Simulation summary

OFR2 gives Zn2AlBiO6 [R3, #146] a calculated min. direct gap of 1.099 eV.

r2SCAN meta-GGA predicts that Sc4CSeS2 [P2/m, #10] has a density of states within about 0.2 eV of the Fermi energy of 0.322 states/eV per atom.

HSE06+D3(BJ) gives ordered GaI0.5Br0.5 [C2/m, #12] a calculated band gap of 1.21 eV.

r2SCAN meta-GGA predicts that La2Ru4ZnSn3 [P-4m2, #115] (constrained to the La2Ru4ZnGe3 lattice) has a nearest-neighbor distance averaged over all atoms of 2.624 Å and an average distance from the Sn site to its first coordination shell of 2.500 Å.